DFT results

With DFT-PBEsol, we obtain for the (11-20) surface of Ga2AlPAs2 (space group P3m1) (4.0 Å film) a computed E<sub>g</sub> of 1.7 eV.